When Co12Nb2P7 (No. 174) (double counting: fixed, kelvin: 600) is calculated with r2SCAN+DMFT at 600 K with a fixed double counting, paramagnetic, the energy gap from paramagnetic DMFT is 0.0 eV.

We ran r2SCAN on a (111)-oriented Ba8MoN24W7 surface (No. 1) and found that its γ_surf is 0.65 J/m².

We ran r2SCAN+rVV10 on Ce3Pt3Sb4 (No. 220) and found that its shear modulus of elasticity is 52 GPa and its tensile modulus is 133 GPa.

We ran r2SCAN on CaF4La2S2 (No. 139) and found that its elongation of the equilibrium morphology is 1, its equilibrium crystal shape (ECS) flatness is 1.374, its percentage of total facet area from the dominant form in the equilibrium morphology is 44 %, its area-averaged γ of the equilibrium crystal shape (ECS) is 0.70 J/m², its formation energy at a particle size of 5 nm is -3.618 eV atom⁻¹ and its particle sphericity from the Wulff construction is 0.92.